Simulation summary

Q: What does PBEsol give for a bromine dopant on an oxygen site in beta-Ga2O3 (space group C2/m, No. 12) (O site, CN = 3, incl. 2 Ga_oct, q = +1)?
A: The on-site force constant of Br (softest direction) is 8.0 eV/Å², the on-site force constant of Br (intermediate direction) is 9.5 eV/Å² and the on-site force constant of Br (stiffest direction) is 15.3 eV/Å².